Simulation summary

Calculations on 2H-CuAlO2 [P63/mmc] with PBEsol+D3 yield a theoretical bandgap of 1.91 eV.